compound, case, theory, remark, result
"step Al(CH3CH(CH2)CH3)* → Al* + CH3CH(CH2)CH3* on the (110) face of IrAl, Al/Ir-terminated", -, harmonic transition-state theory on rev-vdW-DF2, this method missed its lab check on barriers; a much lower path may exist, "200 °C forward rate constant, log10(k/s⁻¹) -3.1; 300 °C forward rate constant, log10(k/s⁻¹) -0.3; 400 °C forward rate constant, log10(k/s⁻¹) 1.6; log10 of the reverse rate constant in s⁻¹ at 300 °C, per site at unit coverages 6.0"
the reaction SiCl2CH3* → CH3* + SiCl2* on Co(0001), -, harmonic transition-state theory on rev-vdW-DF2, this method missed its lab check on barriers, "200 °C forward rate constant, log10(k/s⁻¹) 4.0; 300 °C forward rate constant, log10(k/s⁻¹) 5.4; 400 °C forward rate constant, log10(k/s⁻¹) 6.4; log10 of the reverse rate constant in s⁻¹ at 300 °C, per site at unit coverages 6.7"
the reaction Si(CH3)(OC(CH3)(CHC(CH3)(O)))* → SiOC(CH3)(CHC(CH3)(O))* + CH3* on Cu(111), -, harmonic transition-state theory on r2SCAN+rVV10//rev-vdW-DF2, the same calculation in rev-vdW-DF2 missed its lab check on barriers, "200 °C forward rate constant, log10(k/s⁻¹) -3.5; 300 °C forward rate constant, log10(k/s⁻¹) -0.5; 400 °C forward rate constant, log10(k/s⁻¹) 1.6; log10 of the reverse rate constant in s⁻¹ at 300 °C, per site at unit coverages 8.3"
"CCC(a) → C2(a) + C(a) on TiAl(110) (γ phase, Al-terminated)", -, harmonic transition-state theory on optB88-vdW//rev-vdW-DF2, the same calculation in rev-vdW-DF2 missed its lab check on barriers; the surface itself rearranges; a much lower path may exist, "200 °C forward rate constant, log10(k/s⁻¹) -2.0; 300 °C forward rate constant, log10(k/s⁻¹) 0.7; 400 °C forward rate constant, log10(k/s⁻¹) 2.6; log10 of the reverse rate constant in s⁻¹ at 300 °C, per site at unit coverages 2.8"
elementary step AlH2Cl* + * → AlH2* + Cl* on Mo(110), -, harmonic transition-state theory on rev-vdW-DF2, "this method missed its lab check on barriers; no saddle, as the path falls straight to the products", "200 °C forward rate constant, log10(k/s⁻¹) 12.2; 300 °C forward rate constant, log10(k/s⁻¹) 12.2; 400 °C forward rate constant, log10(k/s⁻¹) 12.2; log10 of the reverse rate constant in s⁻¹ at 300 °C, per site at unit coverages 10.3; log10 of the reactive sticking coefficient at 300 °C 0.0"
elementary step CH3CH2CH* + * → CH3CH2C* + H* on Rh(111), -, harmonic transition-state theory on optB88-vdW//rev-vdW-DF2, the same calculation in rev-vdW-DF2 missed its lab check on barriers, "200 °C forward rate constant, log10(k/s⁻¹) 12.9; 300 °C forward rate constant, log10(k/s⁻¹) 13.0; 400 °C forward rate constant, log10(k/s⁻¹) 13.0; log10 of the reverse rate constant in s⁻¹ at 300 °C, per site at unit coverages 6.1"
dissociation step *CH3C(O)2CHC(CH3)O → *CH3C(CH)O + *CH3C(O)O on the (0001) facet of Ru, -, harmonic transition-state theory on rev-vdW-DF2, this method missed its lab check on barriers, "200 °C forward rate constant, log10(k/s⁻¹) 9.8; 300 °C forward rate constant, log10(k/s⁻¹) 10.5; 400 °C forward rate constant, log10(k/s⁻¹) 11.0; log10 of the reverse rate constant in s⁻¹ at 300 °C, per site at unit coverages -1.9"
dissociation of SiIN(CH3)2* into SiN(CH3)2* and I* on the Si-terminated HfSi(210) surface (lattice parameters b < c < a), -, harmonic transition-state theory on rev-vdW-DF2, this method missed its lab check on barriers; no saddle was found on the path, "200 °C forward rate constant, log10(k/s⁻¹) 11.2; 300 °C forward rate constant, log10(k/s⁻¹) 11.6; 400 °C forward rate constant, log10(k/s⁻¹) 11.9; log10 of the reverse rate constant in s⁻¹ at 300 °C, per site at unit coverages 10.3"
the reaction AlH3Cl* → AlH2Cl* + H* on Al/Rh-terminated RhAl(110), -, harmonic transition-state theory on RPBE//rev-vdW-DF2, -, "200 °C forward rate constant, log10(k/s⁻¹) 12.7; 300 °C forward rate constant, log10(k/s⁻¹) 12.8; 400 °C forward rate constant, log10(k/s⁻¹) 12.8; log10 of the reverse rate constant in s⁻¹ at 300 °C, per site at unit coverages 6.7"
"Mo(C6H6)(NH2)_ads → Mo(C6H6)_ads + NH2_ads on Mo2N(001) (β phase, Mo/N surface termination)", -, harmonic transition-state theory on RPBE//rev-vdW-DF2, -, "200 °C forward rate constant, log10(k/s⁻¹) 5.4; 300 °C forward rate constant, log10(k/s⁻¹) 6.8; 400 °C forward rate constant, log10(k/s⁻¹) 7.7; log10 of the reverse rate constant in s⁻¹ at 300 °C, per site at unit coverages 8.2"
reaction Ti(N(CH3)2)2CpN* → Ti(N(CH3)2)CpN* + N(CH3)2* on N/Ti-terminated TiN(100), -, harmonic transition-state theory on optB88-vdW//rev-vdW-DF2, "the same calculation in rev-vdW-DF2 missed its lab check on barriers; the saddle has no imaginary mode on a rigid slab; the barrier may be too low, as DFT didn't follow the whole path", "200 °C forward rate constant, log10(k/s⁻¹) 7.4; 300 °C forward rate constant, log10(k/s⁻¹) 8.3; 400 °C forward rate constant, log10(k/s⁻¹) 8.9; log10 of the reverse rate constant in s⁻¹ at 300 °C, per site at unit coverages 2.4"
elementary step CH3NC(CH2)NCH3* → CH3NCCH2* + CH3N* on Si-terminated IrSi(011) (b < a < c setting), -, harmonic transition-state theory on optB88-vdW//rev-vdW-DF2, the same calculation in rev-vdW-DF2 missed its lab check on barriers, "200 °C forward rate constant, log10(k/s⁻¹) 1.3; 300 °C forward rate constant, log10(k/s⁻¹) 3.4; 400 °C forward rate constant, log10(k/s⁻¹) 4.8; log10 of the reverse rate constant in s⁻¹ at 300 °C, per site at unit coverages 5.9"
dissociation step *CHCHCCHC → *CHCCHC + *CH on the (111) facet of Ni, -, harmonic transition-state theory on RPBE//rev-vdW-DF2, "the barrier may be too low, as DFT didn't follow the whole path", "200 °C forward rate constant, log10(k/s⁻¹) 0.2; 300 °C forward rate constant, log10(k/s⁻¹) 2.5; 400 °C forward rate constant, log10(k/s⁻¹) 4.1; log10 of the reverse rate constant in s⁻¹ at 300 °C, per site at unit coverages 3.5"
the reaction Ni(iPr-amd)* → Ni(CH3CH(CH3)NC(CH3)NC(CH3)CH3)* + H* on Ni-terminated δ-Ni2Si(100) (axes b < a < c), "iPr-amd: N,N'-diisopropylacetamidinate", harmonic transition-state theory on RPBE//rev-vdW-DF2, -, "200 °C forward rate constant, log10(k/s⁻¹) 12.5; 300 °C forward rate constant, log10(k/s⁻¹) 12.8; 400 °C forward rate constant, log10(k/s⁻¹) 13.0; log10 of the reverse rate constant in s⁻¹ at 300 °C, per site at unit coverages 8.8"
hydrogen transfer from adsorbed CNH2 to the Si-terminated (10-11) surface of hexagonal MoSi2 to form adsorbed CNH, -, harmonic transition-state theory on rev-vdW-DF2, "this method missed its lab check on barriers; the barrier may be too low, as DFT didn't follow the whole path", "200 °C forward rate constant, log10(k/s⁻¹) 2.6; 300 °C forward rate constant, log10(k/s⁻¹) 4.3; 400 °C forward rate constant, log10(k/s⁻¹) 5.6; log10 of the reverse rate constant in s⁻¹ at 300 °C, per site at unit coverages 1.6"
the reaction cyclo[C(CH2CH3)CH2CH2CH2CH]* → cyclo[C(CH2CH3)CH2CH2CHCH]* + H* on Ir(211), -, harmonic transition-state theory on rev-vdW-DF2, this method missed its lab check on barriers, "200 °C forward rate constant, log10(k/s⁻¹) 11.2; 300 °C forward rate constant, log10(k/s⁻¹) 11.5; 400 °C forward rate constant, log10(k/s⁻¹) 11.8; log10 of the reverse rate constant in s⁻¹ at 300 °C, per site at unit coverages 4.8; log10 of the reactive sticking coefficient at 300 °C 0.0"
the reaction cyclo[CH2CH2CH2CH2CHCH]* → cyclo[CH2CH2CH2CHCHCH]* + H* on Al-terminated Al3Ti(110), -, harmonic transition-state theory on rev-vdW-DF2, this method missed its lab check on barriers, "200 °C forward rate constant, log10(k/s⁻¹) 2.5; 300 °C forward rate constant, log10(k/s⁻¹) 4.2; 400 °C forward rate constant, log10(k/s⁻¹) 5.4; log10 of the reactive sticking coefficient at 300 °C -7.1"
the reaction SiH3I* → SiH2I* + H* on Si-terminated Mo3Si(110), -, harmonic transition-state theory on r2SCAN+rVV10//rev-vdW-DF2, the same calculation in rev-vdW-DF2 missed its lab check on barriers; it probably has a faster way to split, "200 °C forward rate constant, log10(k/s⁻¹) 9.1; 300 °C forward rate constant, log10(k/s⁻¹) 10.0; 400 °C forward rate constant, log10(k/s⁻¹) 10.6; log10 of the reactive sticking coefficient at 300 °C 0.0"
AlHF(a) → AlH(a) + F(a) on the Al-terminated (100) face of RuAl, -, harmonic transition-state theory on r2SCAN+rVV10//rev-vdW-DF2, the same calculation in rev-vdW-DF2 missed its lab check on barriers, "200 °C forward rate constant, log10(k/s⁻¹) 4.9; 300 °C forward rate constant, log10(k/s⁻¹) 6.4; 400 °C forward rate constant, log10(k/s⁻¹) 7.4; log10 of the reverse rate constant in s⁻¹ at 300 °C, per site at unit coverages 9.6"
the reaction SiBrI2* → SiI2* + Br* on Si-terminated NbSi2(10-12), -, harmonic transition-state theory on optB88-vdW//rev-vdW-DF2, the same calculation in rev-vdW-DF2 missed its lab check on barriers, "200 °C forward rate constant, log10(k/s⁻¹) 9.2; 300 °C forward rate constant, log10(k/s⁻¹) 9.8; 400 °C forward rate constant, log10(k/s⁻¹) 10.2"
cyclo[C(CH2)CCHCHCH]* + O* → cyclo[C(CH)CCHCHCH]* + OH* on Pt(111), -, harmonic transition-state theory on RPBE//rev-vdW-DF2, -, "common logarithm of the rate constant of the forward reaction in s⁻¹ per site, at 200 °C and unit coverages -1.1; common logarithm of the rate constant of the forward reaction in s⁻¹ per site, at 300 °C and unit coverages 1.5; common logarithm of the rate constant of the forward reaction in s⁻¹ per site, at 400 °C and unit coverages 3.4; log10 of the reverse rate constant in s⁻¹ at 300 °C, per site at unit coverages 1.4"
CNH2(ads) → CNH(ads) + H(ads) on CoAl(110) with mixed Al/Co termination, -, harmonic transition-state theory on r2SCAN+rVV10//rev-vdW-DF2, the same calculation in rev-vdW-DF2 missed its lab check on barriers; the slab's lower magnetic state isn't used, "200 °C forward rate constant, log10(k/s⁻¹) 0.0; 300 °C forward rate constant, log10(k/s⁻¹) 2.3; 400 °C forward rate constant, log10(k/s⁻¹) 3.9; log10 of the reverse rate constant in s⁻¹ at 300 °C, per site at unit coverages -0.5"
reaction AlH3(N(CH3)3)* → AlH3* + N(CH3)3* on Al-terminated θ-CuAl2(001) precovered with 21.9 Cu per nm², 1.46 nm² cell, harmonic transition-state theory on r2SCAN+rVV10//rev-vdW-DF2, "the same calculation in rev-vdW-DF2 missed its lab check on clean surfaces' barriers; the surface itself rearranges; the layer rearranges into a lower form than its reference; an adsorbed state may be short-lived; it may split as it lands; the layer has a lower arrangement that the search missed; the barrier may be far too high, as the path may not begin at the reactant's lowest pose; counts from the reactant's rearranged layer; the top may be too high, as its layer is in a higher form than the reactant's; the layer is metastable; may be too fast, as any rise to the separated fragments isn't counted", "200 °C forward rate constant, log10(k/s⁻¹) 6.2; 300 °C forward rate constant, log10(k/s⁻¹) 7.6; 400 °C forward rate constant, log10(k/s⁻¹) 8.6"
the reaction Ni(acac)2* + H* → Ni(acac)* + Hacac* on Al/Ni-terminated NiAl(110), "Hacac: acetylacetone (enol), acac: acetylacetonate", harmonic transition-state theory on RPBE//rev-vdW-DF2, "only an estimate, as no saddle converged", "common logarithm of the rate constant of the forward reaction in s⁻¹ per site, at 200 °C and unit coverages -0.1; common logarithm of the rate constant of the forward reaction in s⁻¹ per site, at 300 °C and unit coverages 2.1; common logarithm of the rate constant of the forward reaction in s⁻¹ per site, at 400 °C and unit coverages 3.6; log10 of the reverse rate constant in s⁻¹ at 300 °C, per site at unit coverages 9.7"
reaction Ru(Cp)* → Ru(cyclo[CCHCHCHCH])* + H* on Ru/Si-terminated CsCl-type RuSi(110), -, harmonic transition-state theory on optB88-vdW//rev-vdW-DF2, the same calculation in rev-vdW-DF2 missed its lab check on barriers, "200 °C forward rate constant, log10(k/s⁻¹) -3.4; 300 °C forward rate constant, log10(k/s⁻¹) -0.7; 400 °C forward rate constant, log10(k/s⁻¹) 1.2; log10 of the reverse rate constant in s⁻¹ at 300 °C, per site at unit coverages 6.0"
"surface reaction SiH3SiH2(a) → SiH3(a) + SiH2(a) on (Sc,Si)-terminated ScSi(010) in the c < a < b axis convention", -, harmonic transition-state theory on rev-vdW-DF2, this method missed its lab check on barriers, "200 °C forward rate constant, log10(k/s⁻¹) 6.1; 300 °C forward rate constant, log10(k/s⁻¹) 7.2; 400 °C forward rate constant, log10(k/s⁻¹) 7.9"
fragmentation Ta(HBr)(NH2)Br3(a) → Ta(NH2)Br3(a) + HBr(a) on (10-11)-oriented ε-TaN with nitrogen termination, -, harmonic transition-state theory on RPBE//rev-vdW-DF2, no saddle was found on the path, "200 °C forward rate constant, log10(k/s⁻¹) 13.0; 300 °C forward rate constant, log10(k/s⁻¹) 13.1; 400 °C forward rate constant, log10(k/s⁻¹) 13.1; log10 of the reverse rate constant in s⁻¹ at 300 °C, per site at unit coverages 7.7"
reaction Co(Me-amd)2* → Co(Me-amd)* + Me-amd* on Si-terminated CoSi2(111), "Me-amd: N,N'-dimethylacetamidinate", harmonic transition-state theory on rev-vdW-DF2, "this method missed its lab check on barriers; no saddle, as the path falls straight to the products", "200 °C forward rate constant, log10(k/s⁻¹) 11.2; 300 °C forward rate constant, log10(k/s⁻¹) 11.4; 400 °C forward rate constant, log10(k/s⁻¹) 11.4; log10 of the reverse rate constant in s⁻¹ at 300 °C, per site at unit coverages 1.9; log10 of the reactive sticking coefficient at 300 °C 0.0"
SiClF2(ads) → SiF2(ads) + Cl(ads) on CoSi(100) with mixed Co/Si termination, -, harmonic transition-state theory on rev-vdW-DF2, this method missed its lab check on barriers, "200 °C forward rate constant, log10(k/s⁻¹) 11.6; 300 °C forward rate constant, log10(k/s⁻¹) 11.8; 400 °C forward rate constant, log10(k/s⁻¹) 12.0; log10 of the reverse rate constant in s⁻¹ at 300 °C, per site at unit coverages 12.7"
H2O(ads) → OH(ads) + H(ads) on NiSi(111) with mixed Ni/Si termination, -, harmonic transition-state theory on optB88-vdW//rev-vdW-DF2, the same calculation in rev-vdW-DF2 missed its lab check on barriers, "200 °C forward rate constant, log10(k/s⁻¹) 10.8; 300 °C forward rate constant, log10(k/s⁻¹) 11.1; 400 °C forward rate constant, log10(k/s⁻¹) 11.2; log10 of the reverse rate constant in s⁻¹ at 300 °C, per site at unit coverages -2.9; log10 of the reactive sticking coefficient at 300 °C -0.3"
the reaction SiH2I* → SiH2* + I* on Si-terminated TiSi(210) (axes b < c < a), -, harmonic transition-state theory on RPBE//rev-vdW-DF2, the saddle has no imaginary mode on a rigid slab, "200 °C forward rate constant, log10(k/s⁻¹) 10.6; 300 °C forward rate constant, log10(k/s⁻¹) 10.9; 400 °C forward rate constant, log10(k/s⁻¹) 11.1; log10 of the reverse rate constant in s⁻¹ at 300 °C, per site at unit coverages 11.0"
*CH3CCH + *O → *CH2CCH + *OH on W(110), -, harmonic transition-state theory on rev-vdW-DF2, this method missed its lab check on barriers, "common logarithm of the rate constant of the forward reaction in s⁻¹ per site, at 200 °C and unit coverages -4.2; common logarithm of the rate constant of the forward reaction in s⁻¹ per site, at 300 °C and unit coverages -1.2; common logarithm of the rate constant of the forward reaction in s⁻¹ per site, at 400 °C and unit coverages 0.8; log10 of the reverse rate constant in s⁻¹ at 300 °C, per site at unit coverages 10.7"